Computed values

Formula, Space group, Theory, Remark, E_f [eV per atom]
Lu2Zn17, R-3m, r²SCAN, doubtful: it includes the strain energy of another functional's geometry, -0.23
Gd2NCl3, Pbcn, PBE+U, -, -2.48
Li3NbTe3S, R3m, GGA-PBEsol, -, -0.74
orthorhombic ZrNbSi4, F222, GGA-PBE, doubtful: it includes the strain energy of another functional's geometry, -0.55
hexagonal VSiC2, P6_3mc, GGA-PBEsol, -, 0.09
orthorhombic HfNbTi2O8, Cmm2, MACE-MPA-0 (machine-learned potential), -, -3.17
MgHfSb2, R-3m, r2SCAN+rVV10, -, -0.44
K2PtI6, Fm-3m, GGA-PBE, -, -0.89